Computed values

compound & system & method & remark & result \\
\hline
monoclinic zirconia & Tc_Zr center, spin state with total moment 2 μB for defect charge -3 and 1 μB for defect charge -4, metastable form of the defect at charge -4 & DD-r2SCAN & one charge is never the lowest (negative U); the spin is unsure; such barriers missed their lab check, and real ones can be far lower & classical capture barrier from the configuration-coordinate curves (electron capture at charge -3) 0.25 eV \\
monoclinic gallium oxide & Hᵢ-Fe_Ga associate, Ga site with 6 O ligands, mean bond length 2.00 Å, net spin moment 4 μB when the charge is +2 and 5 μB when it is +1 & DFT-HSE06 & the pair isn't bound at some charges; the host also self-traps holes; such barriers missed their lab check, and real ones can be far lower & classical capture barrier from the configuration-coordinate curves (hole capture at charge +1) 0.13 eV \\